Calculated properties

Task: estimate the PW6B95-D3(BJ)//ωB97X-D3(BJ) result for the homogeneous gas reaction in which RuCl₂(CO)₃ and Si₂H₆ swap ligands to yield RuHCl(CO)₃ and SiH₃SiH₂Cl (remark: not checked against measurements).
Answer: H(products) − H(reactants) at 298 K -69.2 kJ/mol

Task: estimate the r²SCAN-D4//ωB97X-D3(BJ) result for the gas-phase reaction Al(CH3CH(CH3)O)(CH3)2 + Si(O)(OSiH3)2 → Al(OSi(CH3)(OSiH3)2)(CH3CH(CH3)O)(CH3) (second reactant: a molecular model of a silanone, which is an Si=O; surface modeled: silica) (remark: not checked against measurements; the new group bends back onto the metal, which a surface may not allow).
Answer: H(products) − H(reactants) at 298 K -370.8 kJ/mol

Task: estimate the PW6B95-D3(BJ)//ωB97X-D3(BJ) result for the gas-phase conversion of MoO₂F₂ to MoO₂(NH₂NH)F via protonolysis by N₂H₄ with release of HF (remark: the same calculation in ωB97M-V missed its lab check on transition metals' reaction enthalpies).
Answer: H(products) − H(reactants) at 298 K 13.3 kJ/mol

Task: estimate the PW6B95-D3(BJ)//ωB97X-D3(BJ) result for the homogeneous gas reaction in which Ru(CO)₃ oxidatively adds H₂ to afford RuH₂(CO)₃ (remark: the same calculation in ωB97M-V missed its lab check on transition metals' reaction enthalpies).
Answer: H(products) − H(reactants) at 298 K -112.4 kJ/mol